Simulation summary

- cubic strontium zinc silicide Sr₄Zn₃Si₂₀ in Pm-3n: r²SCAN density ρ 3.34 g/cc, decomposition energy ΔEd (compound minus competing phases) 32 meV/atom, atomization energy per atom 4.09 eV atom⁻¹, density of states at the Fermi energy 0.15 per eV per atom
- triclinic gallium rhodium titanium oxide Ga₇RhTi₈O₂₈ in P1: r²SCAN density ρ 4.25 g/cc, decomposition energy ΔEd (compound minus competing phases) 132 meV/atom, atomization energy per atom 5.80 eV atom⁻¹